* α-Al$_2$O$_3$, arsenic-on-aluminum substitution ($\mathrm{As_{Al}}$), -3 charge state, S = 1/2, symmetry close to C1: r2SCAN on HSE06 geometries (remark: this charge is never the stable one) sum of Al atomic spin populations 0.08 electrons, sum of As atomic spin populations 0.52 electrons, sum of O atomic spin populations 0.40 electrons
* HfO$_4$Si (I4$_1$/amd), hydrogen interstitial ($\mathrm{H_{i}}$): r2SCAN QTAIM charge of the H atom with the defect in the +1 charge state 0.63 e, QTAIM charge of the H atom with the defect in the -1 charge state -0.76 e
* production of SH⁻ plus AlH$_2$ by dissociative attachment of a free electron to vapor-phase AlH$_2$(SH): r2SCAN-D4//ωB97X-D3(BJ) (remark: not checked against measurements) thermochemical onset at 0 K 1.79 eV
* gas-phase reaction MoO2Br2 + HOSiH2OSiH2OH → MoO(OSiH2OSiH2OH)(OH)Br2, second reactant: a molecular model of a pair of neighbouring silanols; surface modeled: silica: r2SCAN-D4//ωB97X-D3(BJ) (remark: not checked against measurements; the new group bends back onto the metal, which a surface may not allow) enthalpy of reaction at 298 K -50.8 kJ/mol
* gaseous MoF5, name: molybdenum pentafluoride: binary-encounter-Bethe (BEB) theory on Hartree-Fock orbitals with an ωB97M-V threshold (remark: not checked against measurements; Hartree-Fock's electronic state may differ from DFT's) peak total electron-impact ionisation cross-section 7.88 Å², electron energy E$_{max}$ at peak ionization cross section 127 eV
* zincblende AsGa, molybdenum-on-gallium substitution ($\mathrm{Mo_{Ga}}$), q = +1, 2 unpaired spins: r2SCAN off-center displacement of Mo 0.00 angstrom
* TaNI on N-terminated ε-TaN(10-11): rev-vdW-DF2 minimum bond length from adsorbed-species tantalum to surface nitrogen 1.97 angstrom, shortest tantalum-tantalum bond from adsorbate to surface 2.86 angstrom, minimum bond length from adsorbed-species nitrogen to surface tantalum 2.11 angstrom, Ta-I bond length of the adsorbed species 2.68 angstrom, Ta-N bond length of the adsorbed species 1.89 angstrom
* gaseous Au(NH3)⁺, cation of: amminegold: ωB97M-V//ωB97X-D3(BJ) spin multiplicity of the ground state 1
* H_i defect in amorphous In-Ga-Zn oxide, cation ratio In:Ga:Zn = 2:1:1: HISS (remark: a learned potential made the glass; not checked against measurements; some of its traps are shallow in r2SCAN, and may ionise in a larger cell) site-to-site spread (1σ) in the energy of an OH group next to two trapped electrons, referenced to the hydride, for charge state -1 0.49 eV
* Sc-doped polar orthorhombic Hf$_{0.5}$Zr$_{0.5}$O$_2$ (Pca2₁) with Sc on 12.5% of cation sites and charge-compensating vacancies on 3.12% of O sites, cell and ions relaxed to zero stress, single Hf$_{14}$Zr$_{14}$Sc$_4$O$_{62}$ SQS cell: LDA (remark: not checked against measurements; the polar phase is strongly distorted) direction-averaged optical permittivity 5.24
* IrLaSi (P2$_1$3), after r2SCAN structural relaxation: r2SCAN + Boltzmann transport with a constant relaxation time (remark: this method missed its lab check on Hall coefficients for a constant mean free path) 295 K ordinary Hall coeff. (low field, − for electrons, + for holes) 8.47 ×10⁻¹⁰ m³/C
* N_ad on free-standing ML h-BN: r2SCAN+rVV10 (remark: the conduction band edge is a weakly bound state; such values missed their lab check) trap depth E$_c$ − E$_t$ (+/0) 5.39 eV, trap depth E$_c$ − E$_t$ (0/−) 3.21 eV
* amorphous In-Ga-O with In:Ga = 3:1, In atom (bonded to 6 O; 3.68 Å from the defect) at interstitial H (charge -1; as H on metal; nearest metals In at 1.8 Å, In at 2.0 Å, Ga at 2.4 Å, In at 2.9 Å and In at 3.5 Å): HSE06 on r2SCAN geometries (remark: such values missed their lab check, which had only other elements; a learned potential made the glass; usually not the lowest form at this charge; includes a lasting rearrangement of the glass) ¹¹⁵In NQCC (C_Q) 120 MHz
* Rh self-diffusion along the coincidence interface of Rh(111) with O-terminated α-quartz SiO2(0001), 13:4 coincidence cell, rotation angle 13.9°, SiO$_2$ strained by -1.5% and -1.5%: RPBE (remark: the same calculation in r2SCAN missed its lab check; an idealized interface) vacancy formation energy of Rh 0.14 eV
* gas-phase reaction SbMe2(NHMe) → SbMe2 + NHMe: PBE0-D3(BJ) (remark: not checked against measurements) reaction enthalpy for bond cleavage at 298 K 235.8 kJ/mol, molar reaction entropy Δ_rS_m at 298 K and 1 bar 172 J/(mol K)
* gas-phase dissociative ionization e⁻ + InMe(tBu) → In(tBu)⁺ + CH3 + 2 e⁻: ωB97M-V//ωB97X-D3(BJ) (remark: not checked against measurements) thermochemical onset at 0 K 7.62 eV
* fluorinated (111) facet of bixbyite Y$_2$O$_3$ carrying 3.1 F per square nanometre, reaction Y(acac)* + F* + Sn(acac)2(g) → Y(acac)2* + SnF(acac)(g) at a top Y atom (originally bonded to 3 O and 3 F), 1.94 nm² supercell: r2SCAN+rVV10 (remark: not checked against measurements; a state may be metastable) reaction energy ΔE for taking up the ligand -0.01 eV
* bare TiN(100), reaction Ru(PhEt)(Et-chd) → Ru(PhEt)* + Et-chd* (Ru(PhEt)(Et-chd) = (1-ethyl-1,4-cyclohexadiene)(ethylbenzene)ruthenium) at a full inhibitor layer of acetic acid (bound by AcOH → C2H3O2* + ½ H2; 5.6 per nm²), less one molecule per cell,, 1.78 nm² cell: r2SCAN+rVV10 (remark: not checked against measurements) reaction energy before product desorption, relative to the separated reactants -0.96 eV
* amorphous InGaZnO$_4$ (a-InGaZnO$_4$), Zn atom (bonded to 5 O; to 4 O without the defect; 3.16 Å from the defect) at interstitial H (charge -1; as a hydroxyl; nearest metals Ga at 2.2 Å, Ga at 2.5 Å, Ga at 2.7 Å, Zn at 2.8 Å and In at 3.0 Å): r2SCAN (remark: such values missed their lab check; a learned potential made the glass; metals trap two of the electrons, and in HSE06 such forms are almost never as stable as charge +1; includes a lasting rearrangement of the glass) ⁶⁷Zn C_Q 16.3 MHz, quadrupole asymmetry parameter η 0.72
* gas-phase reaction SbH2Ph → SbH + C6H6: ωB97M(2)//PBE0-D3(BJ) (remark: not checked against measurements; the products need a change of spin) single-step enthalpy barrier at 298 K 151.0 kJ/mol
* AgScSn (P-62m), after r2SCAN structural relaxation: LAK v$_F$ (Fermi-surface average) 3.74 ×10⁵ m/s
* amorphous SiO$_2$ surface with a coverage of 4.1 OH/nm², etch step (*O)3SiCl + HCl(g) + H2O(g) → (*O)2SiCl2 + *OH + H2O(g) (HCl breaking the Si-O back bond, with H2O as the proton's relay), Si site with initial Si-O bond lengths of 1.60, 1.62 and 1.64 Å and Si-Cl of 2.04 Å, cleavage of the 1.64 Å bond, 1.45 nm² surface cell: HSE06-D3(BJ)//r2SCAN+rVV10 with a CCSD(T) cluster correction (remark: r2SCAN+rVV10 missed its lab check on barriers; one patch of a glass that a learned potential made; one site of one small amorphous model; the reference surface relaxed to a lower form; the surface is metastable, as it has a lower form) activation barrier relative to the adsorbed reactants 1.30 eV, transition state energy E$_{TS}$ referenced to the free reactants 0.42 eV, activation energy of the reverse reaction starting from the adsorbed products 1.93 eV
* clean (110) surface of molybdenum, tricarbonyl(trimethylenemethane)ruthenium adsorbed on a full inhibitor layer of ethanol (bound by EtOH → C2H5O* + ½ H2; 5.9 per nm²), less one molecule per cell,, 1.54 nm² supercell, gas pressure 10 Pa: transition-state theory on optB88-vdW//r2SCAN+rVV10 (remark: not checked against measurements; it binds more strongly between the inhibitors; the reference layer relaxed to a lower form; with estimated vibrations) common logarithm of the fraction of sites occupied by the intact molecule at equilibrium at 250 °C, disregarding reactions -10.7
* clean (110) surface of tungsten, reaction Mo(CO)6 → Mo(CO)5* + CO* at a full inhibitor layer of ethanethiol (bound by EtSH → C2H5S* + ½ H2; 6.1 per nm²), less one molecule per cell,, surface cell area 1.48 nm²: rev-vdW-DF2//r2SCAN+rVV10 (remark: not checked against measurements; other bonds change too; the inhibitors move aside, over an unknown barrier) reaction energy before product desorption, relative to the separated reactants -1.72 eV